A neutral Se-on-Te antisite (next to 1 Bi and 2 In) in a sheet of InBi₂SbTe₃Se₃ (20-atom cell) was studied in DFT (PBE), where its height between the outermost atoms equals 7.365 Å, its mean outward shift of the defect site's first shell of neighbours equals -0.035 Å and its largest shift of a host atom equals 0.064 Å.

An ultrathin sheet of SnSi₃S₄Se₄ was studied in PET-MAD-S 1.6+D3(BJ) (machine-learned potential), where its mean in-plane Young's modulus of the sheet equals 79.70 N/m.

A neutral C vacancy in smithsonite (ZnCO3) (R-3c) (40-atom cell, from the pure elements) was studied in MACE-MPA-0+D3(BJ) (machine-learned potential), where its formation energy equals 9.1 eV.

Within DFT-LDA, a neutral Se-site vacancy in In₂Li₂SeS₃ (C2) (48-atom cell, from the pure elements) (remark: doubtful: it includes the strain energy of another functional's geometry) is found to have a formation energy of 2.2 eV.

Within PET-OMat-S (machine-learned potential), CuNiCo (P3m1) is found to have an elastic constant C44 of 62.96 GPa.

a (010)-oriented Ti₂ThO₆ surface (C2/m) (5.7 Å film) was studied in r2SCAN meta-GGA, where its electron affinity equals 2.9 eV.

Within r2SCAN meta-GGA, Bi₂In₂Eu (P3̄m1) is found to have a largest spin moment on one atom of 6.964 μB.

Within DFT (PBE), a Ta dopant on a W site in MoWTe₄ (P2₁/m) (1 in 4) is found to have a density of states within about 0.4 eV of the Fermi level of 0.351 states/eV per atom.

Within DFT (PBE), chalcopyrite CdGeAs₂ is found to have a volume of 26 Å³/atom.

a (010)-oriented orthorhombic CaF₂ surface (7.3 Å film) was studied in DFT (PBEsol), where its electron affinity equals 0.9 eV.

a (100)-oriented NiFeB₂ surface (Pmn2₁) (9.2 Å film) was studied in DFT (PBE) (remark: doubtful), where its work function equals 5.1 eV.

a (010)-oriented Zr₂SiGe surface (Pmn2₁) (14.0 Å film) was studied in SevenNet-0 (machine-learned potential), where its surface energy equals 1.8 J/m2.

An Al dopant on a Sn site in SnPt₂Gd (P6₃/mmc) (12.5% Al) was studied in DFT (PBE), where its density of states within about 0.4 eV of the Fermi level equals 0.492 states/eV per atom, its spin polarisation near the Fermi level equals -8.78 %, its net spin moment of the cell equals 56.84 μB and its largest spin moment on one atom equals 6.971 μB.

Ge₄SSe₂Te (Pm) was studied in rev-vdW-DF2, where its lattice constant a equals 4.468 Å, its lattice constant b equals 3.919 Å and its lattice constant c equals 11.01 Å.

Within SevenNet-0 (machine-learned potential), a (112̄0)-oriented ZnMgSSe surface (P3m1) (6.0 Å film) is found to have a surface energy of 0.5 J/m2.

Sn₂Pb₄S₄TeSe (C2) was studied in DFT (PBE), where its volume equals 29 Å³/atom.